Simulation summary

When a substitutional Si impurity at the P site (next to 4 Ga) in tetragonal ordered Ga0.75Al0.25P (P-4m2) (1 out of 16) is calculated with PBE+D3(BJ) (remark: doubtful), the net μ_spin per cell is 0.246 Bohr magnetons and the largest atomic spin magnetic moment is 0.038 Bohr magnetons.
When a two-dimensional structure of rhombohedral MoSeTe (R3m) (1 ML) is calculated with LDA, the enthalpy of formation is -0.36 eV/atom.
When the tetragonal LuOs2Si2 (100) surface (I4/mmm) (4.1 Å thick film) is calculated with PBEsol, the E_vac − E_F is 4.66 eV.
We ran PBE+D3(BJ) on a two-dimensional structure of monoclinic ordered Sn0.5Ge0.5Se2 (C2/m) (3 layers thick) and found that its cleaving energy is 0.38 J/m2.
When the (100) face of orthorhombic titanium monosilicide (TiSi) (Cmmm) (10.8 Å thick film) is calculated with PBEsol, the E_vac − E_F is 3.90 eV.
We ran PBEsol on a substitutional O impurity at the N site (site 2 of 2) in beta-silicon nitride (1 out of 16) and found that its lattice constant a is 7.649 Å, its cell parameter along the c axis is 2.924 Å, its avg. dopant–NN distance (3 neighbors) is 1.813 Å and its ΔV/V (per-atom volumes) is 0.962 %.
When the (001) face of orthorhombic cesium strontium bromide (CsSrBr3) (Pnma) (8.1 Å thick film) is calculated with revPBE+D3(BJ) (remark: doubtful: it includes the strain energy of another functional's geometry), the surface energy is 0.33 J/m2.
When the orthorhombic TiWAl4 (010) surface (Amm2) (9.6 Å thick film) is calculated with PET-OMat-S (machine-learned potential), the surface energy is 1.65 J/m2.
When monoclinic HfSnS4 (P2/m) is calculated with rVV10, the highest Γ-point phonon frequency of the simulation cell is 318.2 cm^-1 and the ΔH_mix relative to HfS2 (P-3m1) and SnS2 (P-3m1) is 57.38 meV per atom.
We ran PBE on In3GaO6 (R3) and found that its enthalpy of formation is -1.57 eV/atom.
We ran r2SCAN on monoclinic Ag2CuAl (Cm) and found that its enthalpy of formation is -0.04 eV/atom.
When the (100) surface of HfZrO4 (P21) (15.1 Å film) is calculated with PBEsol, the electron affinity is 3.60 eV.
We ran PBEsol on the (11-20) face of rhombohedral iron palladium (FePd) (R-3m) (6.7 Å thick film) and found that its total magnetic moment per atom is 1.68 μB per atom.
When trigonal Li2SnN2 (P-3m1) is calculated with PBE, the lattice constant a is 3.291 Å, the cell parameter along the c axis is 5.492 Å, the theoretical density is 5.178 g/cc, the average nearest-neighbor distance ⟨d_NN⟩ is 2.113 Å and the minimum nearest-neighbour distance is 2.072 Å.
When the rocksalt cesium chloride (110) surface (Fm-3m) (12.2 Å thick film) is calculated with r2SCAN+rVV10, the electron affinity is 0.89 eV.
We ran PBE+D3(BJ) on tetragonal ordered ZnSe0.5S0.5 (P-4m2) ((001) biaxial strain, ε_∥ = +2%) and found that its calculated width of the largest electronic gap close to E_F is 1.585 eV and its calculated energy gap between occupied and unoccupied states is 1.585 eV.